DFT results

Task: estimate the r2SCAN+rVV10 on rescaled PBEsol geometries result for the ledge along [1-11] on the (110)-oriented surface of W (Im-3m) (1 ML high, unreconstructed) (remark: not checked against measurements; not resolved from the numerical error).
Answer: step interaction parameter A (E_int/L = A/w² for step length L and terrace width w) 11 meV Å

Q: What does DFT (PBEsol) give for the ledge along [001] on the (110)-oriented surface of MoSi2 (C11b structure, unreconstructed, one layer high) (remark: not checked against measurements; fitted to a few narrow terraces)?
A: The step interaction parameter A (E_int/L = A/w² for step length L and terrace width w) is 656 meV Å.

Task: estimate the r2SCAN+rVV10 on rescaled PBEsol geometries result for the ledge along [0001] on the (10-10)-oriented surface of Co (P63/mmc) (1 ML high, unreconstructed) (remark: not checked against measurements; not resolved from the numerical error).
Answer: step interaction parameter A (E_int/L = A/w² for step length L and terrace width w) 19 meV Å

Q: What does DFT (PBEsol) give for the ledge along [011] on the (100)-oriented surface of Ni (Fm-3m) (1 ML high, unreconstructed) (remark: not checked against measurements; fitted to a few narrow terraces)?
A: The step interaction parameter A (E_int/L = A/w² for step length L and terrace width w) is 51 meV Å.